Simulation summary

With B3LYP-D4/C-PCM, we obtain for silicon nitride cluster Si(NHSiH3)(NH2)2-NHSiH3, first transition state of aqueous Si-N bond cleavage by HF2⁻ with NH4⁺ (3 further explicit waters, etchant at 1 mol/L, its parts already together, associative path; at this point: Si-F forms) a Si–N distance to the leaving group of 1.709 Å, an imag. freq. (abs. value) of 94 cm⁻¹, a r(Si–F, forming) of 2.344 Å and an angle between the forming bond and the leaving-group bond of 79 °.
With LAK on r²SCAN geometries, we obtain for an O atom (bonded to 3 Ga; 3.49 Å from the defect) at interstitial H (charge -1; as a hydroxyl; nearest metals Ga at 2.3 Å, Ga at 2.4 Å, Ga at 2.4 Å, Zn at 2.7 Å and Ga at 3.1 Å) in amorphous gallium zinc oxide with an atomic Ga:Zn ratio of 5:1 (remark: such values missed their lab check; a learned potential made the glass; metals trap two of the electrons; includes a lasting rearrangement of the glass) an oxygen-17 quadrupolar coupling C_Q of 5.01 MHz.
With DFT-r2SCAN, we obtain for cubic SiC [F-43m] (under uniaxial compression along [110], all other stress components relaxed) an interatomic distance of the most elongated Si-C neighbor pair at 0% strain in compression of 1.886 Å, an interatomic distance of the most elongated Si-C neighbor pair at 0.8% strain in compression of 1.885 Å, an interatomic distance of the most elongated Si-C neighbor pair at 2% strain in compression of 1.884 Å, an interatomic distance of the most elongated Si-C neighbor pair at 4% strain in compression of 1.881 Å, an interatomic distance of the most elongated Si-C neighbor pair at 6% strain in compression of 1.878 Å and an interatomic distance of the most elongated Si-C neighbor pair at 8% strain in compression of 1.874 Å.
Calculations on an Be atom dissolved interstitially in amorphous TiN (relaxed from the largest voids, site-averaged) with DFT-r2SCAN (remark: not checked against measurements; a learned potential made the glass) yield a formation energy in the Be-rich limit (bulk Be reference) of -0.22 eV.
With HSE06-D3//r²SCAN+rVV10, we obtain for MeOH adsorbed on fluorinated MgO(111), with 13.1 bridging F per nm² (coverage 1.09 per nm², intact) (remark: not checked against measurements) an adsorption energy E_ads (negative = exothermic) of -0.23 eV.
Calculations on a Cl atom (in Cl3Ti; bonded to Ti; one of 3 alike) of the adsorbed product of the step O-H* + TiCl4 → O-TiCl3* + HCl on Ge(100)-(2×1), with one OH and one H on each dimer, and every OH on the same side of the row (coverage 0.78 per nm²) with PBEsol ΔSCF on r²SCAN+rVV10 geometries (remark: its lab check passed, but had no case like this; the product may have lower forms) yield an EB(Cl 2p3/2) (adsorbate-free surface E_vac = 0, calibrated to one experimental line) of 203.70 eV.
With r²SCAN+rVV10, we obtain for the initially clean α-MoO3(010) surface with 0.8 O atoms per nm² each replaced by 2 Cl (A = 1.29 nm² per surface cell) (remark: a rebuilt layer, which a real surface needn't reach; the slab may be too thin) a Q_Bader (mean) of added Cl bound to 1 Mo of -0.42 e and a mean Cl-Mo bond length for added Cl bonded to 1 Mo of 2.263 Å.
With r²SCAN ΔSCF on r²SCAN+rVV10 geometries, we obtain for a C atom (in a molecule with no bond to the surface; bonded to H and 2 C; one of 5 alike) of intact adsorbed benzaldehyde on α-cristobalite SiO2(101) surface with 2.4 OSi(CH3)3 and 2.4 OH groups per nm² (0.61 nm⁻² coverage) (remark: its lab check passed, but had no case like this; one of several forms of this termination; at best metastable, as a reacted form is lower) an EB(C 1s) (adsorbate-free surface E_vac = 0, calibrated to one experimental line) of 290.24 eV.